post-aragonite BaCO3, free carriers (electrons)
functional: HSE06 + SOC
S at carrier concentration 1e+18 cm⁻³ and T = 600 K: -827 uV/K
S at carrier concentration 1e+19 cm⁻³ and T = 600 K: -629 uV/K
S at carrier concentration 1e+20 cm⁻³ and T = 600 K: -430 uV/K
S at carrier concentration 1e+21 cm⁻³ and T = 600 K: -235 uV/K

Mg5Te4Se (No. 156)
functional: r2SCAN+rVV10 and r2SCAN
strongest IR peak position: 250 cm⁻¹
intensity of the strongest IR band: 1085 km/mol
total infrared intensity: 2695 km/mol
maximum polar-mode LO frequency ω_LO: 319 cm⁻¹

rubidium lanthanum oxide RbLaO2 (No. 166), at 300 K
functional: r²SCAN
frequency below which phonons contribute 50% of κ_L: 78 cm⁻¹
frequency below which phonons contribute 90% of κ_L: 161 cm⁻¹

LiH (Fm-3m)
functional: r²SCAN
maximum polar-mode LO frequency ω_LO: 1125 cm⁻¹
experiment: zone-centre LO phonon = 1120 cm⁻¹ (natural Li, infrared reflectivity)

BaAu2SnSe3S (No. 1)
functional: r2SCAN and r2SCAN+rVV10
remark: signs depend on the cell's orientation
Pockels coefficient r23: 1.58 pm/V
Pockels coefficient r53: 1.48 pm/V
Pockels coefficient r21: 1.26 pm/V
Pockels coefficient r62: 1.25 pm/V
Pockels coefficient r52: -1.17 pm/V
Pockels coefficient r61: 0.86 pm/V

La3BeVS7 (P63), at 300 K
functional: r²SCAN
median mean free path of heat-carrying phonons: 33 nm
median velocity of the phonons responsible for heat conduction: 2.3 km/s
median relaxation time τ of the heat carriers: 14 ps

Sr2InGaS5 (Cmc21), holes
functional: r2SCAN + SOC
highest power factor normalised by the relaxation time at room temperature: 7.7 ×10¹⁰ W/(m K² s)
highest power factor normalised by the relaxation time at 600 K: 19 ×10¹⁰ W/(m K² s)
highest power factor normalised by the relaxation time at 900 K: 27 ×10¹⁰ W/(m K² s)

K4Ru(NO2)6 (R-3), electrons
functional: HSE06 + SOC
remark: The electrons are so heavy that they may hop rather than move in bands, which the calculation assumes
S at carrier concentration 1e+18 cm⁻³ and T = 600 K: -811 uV/K
S at carrier concentration 1e+19 cm⁻³ and T = 600 K: -613 uV/K
S at carrier concentration 1e+20 cm⁻³ and T = 600 K: -414 uV/K
S at carrier concentration 1e+21 cm⁻³ and T = 600 K: -216 uV/K